{"formula": "hexagonal BaBr2", "sg": "#189", "case": "holes in the valence band", "xc": "HSE06 + spin-orbit coupling", "Seebeck coefficient (1e+18 cm⁻³ doping, 300 K) [μV K⁻¹]": 639, "Seebeck coefficient (1e+19 cm⁻³ doping, 300 K) [μV K⁻¹]": 441, "Seebeck coefficient (1e+20 cm⁻³ doping, 300 K) [μV K⁻¹]": 248, "Seebeck coefficient (1e+21 cm⁻³ doping, 300 K) [μV K⁻¹]": 86}